With r²SCAN, we obtain for an In atom (bonded to 6 O; 3.80 Å from the defect) at interstitial H (charge +1; as a hydroxyl; nearest metals Ga at 2.3 Å, Ga at 2.5 Å, In at 3.2 Å, Ga at 3.4 Å and In at 3.5 Å) in amorphous InGaZnO4 quenched at 270 K/ps (remark: such values missed their lab check, which had only other elements; a learned potential made the glass; includes a lasting rearrangement of the glass) a quadrupole coupling constant C_Q of ¹¹⁵In of -140 MHz and an EFG asymmetry parameter η of 0.44.